{"formula": "β-NaFeO2-type ZnGeN2", "case": "(001) biaxial strain, ε = -2%", "xc": "PBE", "directionally averaged hole effective mass (harmonic mean) [m_e]": 0.469, "strain-induced change in total energy [meV/atom]": 11.52, "mean in-plane normal stress in the tension-positive convention [GPa]": -7.973}
{"formula": "ordered Ge2.5Si0.5N4", "sg": "Pm", "case": "biaxially strained by +2% in the (100) plane, cell otherwise fixed", "xc": "PBEsol", "remark": "doubtful", "directionally averaged hole effective mass (harmonic mean) [m_e]": 1.441}